| formula | space group | case | theory | electron affinity χ [eV] | expt. |
|---|---|---|---|---|---|
| SrSnF6 | Fm-3m | (100) surface, ending in F over SrSnF4, from the bulk band edges | HSE06 hybrid DFT | 3.2 | - |
| Cu(OH)F | P21/c | (100) surface, ending in H over F, from the bulk band edges | HSE06 hybrid DFT | 2.7 | - |
| Ir3Si7 | Im-3m | (1 1 0)-oriented surface, terminated by half a layer of Si, with IrSi beneath, from the bulk band edges | HSE06 hybrid DFT | 4.0 | - |
| rubidium calcium tribromide (RbCaBr3) | Pnma | (0 1 0)-oriented surface, Br-terminated, with Ca beneath, from the bulk band edges | HSE06 hybrid DFT | 1.4 | - |
| ordered Ga0.25Al0.75As | P-43m | (2 1 0)-oriented surface, terminated by half a layer of Al, with half a layer of As, Al (out of GaAl) and 2 As beneath, from the bulk band edges | HSE06 hybrid DFT | 3.7 | - |
| silicon(IV) oxide (SiO2) | I-43m | (1 1 1)-oriented surface, terminated by half a layer of O, with O beneath, from the bulk band edges | r2SCAN meta-GGA | 2.9 | SiO2 (amorphous): electron affinity 0.9 eV (300 K, approximate) |
| WMoSe4 | P-3m1 | (0001) surface, ending in Se over Mo, Se, Se and W, from the bulk band edges | r2SCAN+rVV10 | 4.1 | - |
| Sr2ZnSbN | P2_1/m | (1 0 0)-oriented surface, N-terminated, with 2 Sr beneath, from the bulk band edges | r2SCAN+rVV10 | 1.6 | - |